{"formula": "InAlO3", "sg": "P21/m", "xc": "hybrid DFT (HSE06)", "lowest optical-branch frequency at the BZ center (negative for an imaginary mode) [1/cm]": 86.40}
{"formula": "MgIn2S4", "sg": "I-42m", "xc": "DFT (PBEsol)", "lowest optical-branch frequency at the BZ center (negative for an imaginary mode) [1/cm]": 74.88, "average electronic part of the relative permittivity": 5.633, "mean long-wavelength refractive index": 2.373, "optical anisotropy Δn (ne − no)": -0.082}
{"formula": "ordered Pb2CdSe1.5Te1.5", "sg": "Cm, no. 8", "xc": "SevenNet-l3i5 (machine-learned potential)", "lowest optical-branch frequency at the BZ center (negative for an imaginary mode) [1/cm]": 13.85}
{"formula": "ordered Mg0.2Cd0.8S0.4Se0.6", "sg": "R3m, no. 160", "case": "with the lattice vectors of MgZn4S2Se3", "xc": "DFT (r2SCAN)", "lowest optical-branch frequency at the BZ center (negative for an imaginary mode) [1/cm]": -32.22, "average electronic part of the relative permittivity": 5.698, "mean long-wavelength refractive index": 2.387}
{"formula": "Ca3PCl3", "sg": "Cmmm, no. 65", "xc": "DFT (r2SCAN)", "lowest optical-branch frequency at the BZ center (negative for an imaginary mode) [1/cm]": 75.95, "average electronic part of the relative permittivity": 4.032, "mean long-wavelength refractive index": 2.008}
{"formula": "GeScSbSe", "sg": "P3m1, no. 156", "xc": "rVV10", "lowest optical-branch frequency at the BZ center (negative for an imaginary mode) [1/cm]": 19.75}
{"formula": "Rb5AuI4", "sg": "I4/mmm, no. 139", "case": "+0.5% (001) biaxial strain", "xc": "DFT (PBEsol)", "lowest optical-branch frequency at the BZ center (negative for an imaginary mode) [1/cm]": 13.03, "average electronic part of the relative permittivity": 3.006, "mean long-wavelength refractive index": 1.734, "optical anisotropy Δn (ne − no)": -0.002}
{"formula": "TiPd2Zn", "sg": "P4/mmm, no. 123", "xc": "PET-OMAD-S (machine-learned potential)", "lowest optical-branch frequency at the BZ center (negative for an imaginary mode) [1/cm]": 111.9}
{"formula": "Sb2S3", "sg": "Pmn21, no. 31", "xc": "HSE06+D3(BJ)", "lowest optical-branch frequency at the BZ center (negative for an imaginary mode) [1/cm]": 35.90}
{"formula": "NbAu2", "sg": "P6/mmm, no. 191", "case": "under 8 GPa pressure", "xc": "DFT (r2SCAN)", "lowest optical-branch frequency at the BZ center (negative for an imaginary mode) [1/cm]": 59.29}
{"formula": "NaLa2TlTe4", "sg": "P2/m", "xc": "B3LYP", "lowest optical-branch frequency at the BZ center (negative for an imaginary mode) [1/cm]": 36.18}
{"formula": "ordered Cs1.5Rb0.5AuAs", "sg": "Pm, no. 6", "case": "with the lattice vectors of Cs3RbAu2Sb2", "xc": "DFT (r2SCAN)", "lowest optical-branch frequency at the BZ center (negative for an imaginary mode) [1/cm]": 20.00}
{"formula": "NbPd2Al", "sg": "P4/mmm, no. 123", "xc": "DFT (PBEsol)", "lowest optical-branch frequency at the BZ center (negative for an imaginary mode) [1/cm]": 116.6}
{"formula": "BiSb3P4Te4", "sg": "P1, no. 1", "xc": "DFT (LDA)", "lowest optical-branch frequency at the BZ center (negative for an imaginary mode) [1/cm]": 23.75}
{"formula": "GaAl5As6", "sg": "P3m1", "xc": "DFT (PBEsol)", "lowest optical-branch frequency at the BZ center (negative for an imaginary mode) [1/cm]": 41.63, "mean phonon thermal conductivity κph at a temperature of 300 K [W/mK]": 41.31, "lattice thermal conductivity perpendicular to the c axis at room temperature [W/mK]": 46.49, "mean phonon thermal conductivity κph at room temperature, excluding phonon-isotope scattering [W/mK]": 41.52}
{"formula": "ordered GaTe0.75Se0.25", "sg": "P3m1, no. 156", "xc": "DFT (LDA)", "lowest optical-branch frequency at the BZ center (negative for an imaginary mode) [1/cm]": 18.80}
{"formula": "LaScCu2O2Te2", "sg": "P4mm, no. 99", "xc": "DFT (PBEsol)", "lowest optical-branch frequency at the BZ center (negative for an imaginary mode) [1/cm]": 42.63}
{"formula": "TiCuAl", "sg": "P63/mmc", "xc": "MACE-MPA-0 (machine-learned potential)", "lowest optical-branch frequency at the BZ center (negative for an imaginary mode) [1/cm]": 74.13}
{"formula": "ordered Mg0.5Cd0.5Se", "sg": "P-4m2, no. 115", "xc": "hybrid DFT (HSE06)", "lowest optical-branch frequency at the BZ center (negative for an imaginary mode) [1/cm]": 43.06}
{"formula": "InAlP2", "sg": "I-42d", "case": "+3% biaxial strain in the (001) plane, other dimensions held", "xc": "GFN1-xTB (tight binding)", "lowest optical-branch frequency at the BZ center (negative for an imaginary mode) [1/cm]": 77.19}
{"formula": "Ag10InSn", "sg": "C2/m, no. 12", "case": "-3% (001) biaxial strain", "xc": "DFT (r2SCAN)", "lowest optical-branch frequency at the BZ center (negative for an imaginary mode) [1/cm]": 57.50}
{"formula": "YPb2SbO6", "sg": "C2/m, no. 12", "case": "strained +4.5% in shear between [001] and [010]", "xc": "hybrid DFT (HSE06)", "lowest optical-branch frequency at the BZ center (negative for an imaginary mode) [1/cm]": -61.81}
{"formula": "Ga2Al2N3P", "sg": "P3m1, no. 156", "case": "under 5 GPa pressure", "xc": "DFT (PBEsol)", "lowest optical-branch frequency at the BZ center (negative for an imaginary mode) [1/cm]": 71.67}
{"formula": "Sr2OI2", "sg": "Ibam, no. 72", "case": "+2% (100) biaxial strain", "xc": "DFT (PBEsol)", "lowest optical-branch frequency at the BZ center (negative for an imaginary mode) [1/cm]": 47.66, "average electronic part of the relative permittivity": 4.107, "mean long-wavelength refractive index": 2.027}
{"formula": "Y2Sc2O", "sg": "P4/mmm", "xc": "BEEF-vdW", "lowest optical-branch frequency at the BZ center (negative for an imaginary mode) [1/cm]": 121.6}
{"formula": "InGaBP3", "sg": "P3m1, no. 156", "xc": "MACE-MPA-0 (machine-learned potential)", "lowest optical-branch frequency at the BZ center (negative for an imaginary mode) [1/cm]": 62.11}
{"formula": "ordered Hf0.75Ti0.25O2", "sg": "P-43m, no. 215", "xc": "DFT (PBEsol)", "lowest optical-branch frequency at the BZ center (negative for an imaginary mode) [1/cm]": 102.0, "mean phonon thermal conductivity κph at a temperature of 300 K [W/mK]": 3.840, "mean phonon thermal conductivity κph at room temperature, excluding phonon-isotope scattering [W/mK]": 3.845}
{"formula": "Pd4AuIn", "sg": "C2/m, no. 12", "case": "under 3 GPa pressure", "xc": "DFT (PBEsol)", "lowest optical-branch frequency at the BZ center (negative for an imaginary mode) [1/cm]": 102.6}
{"formula": "Zn4Hg2Se2TeS3", "sg": "C2, no. 5", "xc": "Stillinger-Weber (force field)", "lowest optical-branch frequency at the BZ center (negative for an imaginary mode) [1/cm]": 70.74}
{"formula": "Co4Ti3Fe", "sg": "Im-3m", "case": "on the lattice of Co4Mn3Fe", "xc": "DFT (r2SCAN)", "lowest optical-branch frequency at the BZ center (negative for an imaginary mode) [1/cm]": 177.1}
{"formula": "TiSiCSn", "sg": "R3m", "xc": "DFT (PBEsol)", "lowest optical-branch frequency at the BZ center (negative for an imaginary mode) [1/cm]": 54.73}
{"formula": "Rh3Ga2Al", "sg": "P4/mmm, no. 123", "xc": "BEEF-vdW", "lowest optical-branch frequency at the BZ center (negative for an imaginary mode) [1/cm]": 80.95}